Simulation summary

Task: estimate the r2SCAN result for Pb$_6$Se$_3$TeS$_2$ (C2/m, #12) (remark: without LO-TO splitting).
Answer: top optical phonon 187 cm⁻¹